DFT results

formula; symmetry; system; method; magnetic moment [μB/atom]; experiment
HfRuVN3; Imm2; in the unit cell of HfTiVN3; TM; 0.24; -
BaMnWO6; P312; -1% [11-20] uniaxial strain; LAK; 0.33; -
NbFePt2; P4/mmm; on the lattice of NbZnPt2; r2SCAN meta-GGA; 0.48; -
Co2FeAl; Fm-3m; -3.6% [001] uniaxial strain; r2SCAN meta-GGA; 1.25; unstrained Co2FeAl (Fm-3m): saturation moment per atom 1.32 μB (low temperature compared to Tc, SQUID magnetometry)